Computed values

crystal  symmetry  functional  lowest optical phonon at the zone centre (negative if imaginary) [cm⁻¹]
FrAgF5  C2/m  GGA-PBEsol  37.75
PdAu4Ag4  I4/mmm  EAM (force field)  66.60
NbIr5Ga4  P4/mmm  SevenNet-l3i5 (machine-learned potential)  20.19
V4SnC2Se  P-6m2  SevenNet-l3i5 (machine-learned potential)  74.43